{"formula": "orthorhombic Cr2SiO4 (001) surface", "sg": "Fddd", "xc": "DFT (r2SCAN)", "surface formation energy [J m⁻²]": 1.10}
{"formula": "SrVS3", "sg": "Cmc21", "case": "(021) surface", "xc": "DFT (r2SCAN)", "surface formation energy [J m⁻²]": 0.55}
{"formula": "tetragonal Zr2N (211) surface", "sg": "P4_2/mnm", "xc": "DFT (r2SCAN)", "surface formation energy [J m⁻²]": 2.19}
{"formula": "orthorhombic Ba2CoO3 (110) surface", "sg": "Immm", "xc": "r2SCAN+rVV10", "surface formation energy [J m⁻²]": 0.75}
{"formula": "monoclinic YBiO4 (110) surface", "sg": "P2/c", "xc": "DFT (r2SCAN)", "surface formation energy [J m⁻²]": 1.02}
{"formula": "cubic Li3Au13 (100) surface", "sg": "Im-3m", "xc": "DFT (r2SCAN)", "surface formation energy [J m⁻²]": 1.03}
{"formula": "orthorhombic Mg2Co5B4 (130) surface", "sg": "Pbam", "xc": "DFT (r2SCAN)", "surface formation energy [J m⁻²]": 2.01}
{"formula": "tetragonal KBa4O5 (100) surface", "sg": "I4/m", "xc": "r2SCAN+rVV10", "surface formation energy [J m⁻²]": 0.54}
{"formula": "SnSiTe2", "sg": "Pm", "case": "(111) surface", "xc": "r2SCAN+rVV10", "surface formation energy [J m⁻²]": 0.34}
{"formula": "monoclinic NdCuAg (11-2) surface", "sg": "C2/m", "xc": "DFT (r2SCAN)", "surface formation energy [J m⁻²]": 1.00}
{"formula": "tetragonal Fe6CoGe (112) surface", "sg": "P4/mmm", "xc": "DFT (r2SCAN)", "surface formation energy [J m⁻²]": 2.16}
{"formula": "tetragonal Ba3Lu2O6 (100) surface", "sg": "I4/mmm", "xc": "DFT (PBEsol)", "surface formation energy [J m⁻²]": 0.76}